First-principles data

Pb3Hg3SeTe4S (space group Cm) / HSE (remark: doubtful: it includes the strain energy of another functional's geometry) / ΔH_mix relative to Pb3Hg3SeTe5 (Cm) and Pb3Hg3SeS5 (Cm): 21.53 meV/atom